Simulation summary

gaseous B(allyl)Me2, name: (allyl)dimethylborane by ωB97X-D3(BJ) → zero-point vibrational energy 4.020 eV
reaction Ni(dmap)2* + H* → Ni(dmap)* + Hdmap* on Si-terminated NiSi2(111), Hdmap: 1-dimethylamino-2-propanol, dmap: 1-dimethylamino-2-propoxide by rev-vdW-DF2 (remark: this method puts whole depositions too far uphill) → reaction energy E_rxn, non-interacting separate adsorbates -2.37 eV